Q: What does DFT-LDA give for ScBa₂SbO₆ in Fm-3m?
A: The mean clamped-ion dielectric constant is 4.547, the polarization-averaged long-wavelength refractive index is 2.132 and the birefringence (ne − no) is 0.000.